Computed values

Formula; Space group; System; Functional; Remark; Result
Mo; Im-3m; ordered alloy with phosphorus at a site fraction x = 1/16 on the molybdenum sublattice, neutral Mo15P supercell, space group Pm-3m, uniaxial tension along [100], transverse stresses relaxed; RPBE; -; "true tensile stress (at 1% tensile strain) 2.83 GPa; true tensile stress (at 2.5% tensile strain) 6.69 GPa; true tensile stress (at 5% tensile strain) 12.3 GPa; true tensile stress (at 7.5% tensile strain) 16.8 GPa; true tensile stress (at 10% tensile strain) 20.3 GPa; true tensile stress (at 11.2% tensile strain) 21.3 GPa"
cubic Ru; Fm-3m; under uniaxial strain perpendicular to (100), in-plane lattice parameters fixed; r²SCAN; run without spin, though a magnetic state lies lower at the highest stress; "true tensile stress (at 1.2% tensile strain) 5.79 GPa; true tensile stress (at 3% tensile strain) 13.6 GPa; true tensile stress (at 6% tensile strain) 25.2 GPa"
NbN; Fm-3m; in tension along [211], other stresses relaxed; GGA-PBEsol; in r2SCAN the structure is unstable, or nearly so, even before it's strained; true tensile stress (at 27.5% tensile strain) 39.5 GPa
hexagonal V2AlC; P6_3/mmc; MAX-phase structure under uniaxial tensile stress along [2-1-10], lateral and shear stresses relaxed to zero; GGA-PBEsol; -; "true tensile stress (at 15% tensile strain) 29.5 GPa; true tensile stress (at 17.5% tensile strain) 31.5 GPa"
CoSi; P213; B20 structure, in tension along [100], other stresses relaxed; RPBE; -; true tensile stress (at 30% tensile strain) 20.6 GPa
hexagonal Co; P6_3/mmc; under [2-1-13] uniaxial tensile stress; GGA-PBEsol; past the first instability in PBEsol; "true tensile stress (at 8.8% tensile strain) 19.1 GPa; true tensile stress (at 10% tensile strain) 20.1 GPa; true tensile stress (at 10.6% tensile strain) 20.1 GPa; true tensile stress (at 11.2% tensile strain) 20.1 GPa; true tensile stress (at 11.9% tensile strain) 19.7 GPa; true tensile stress (at 12.5% tensile strain) 18.5 GPa"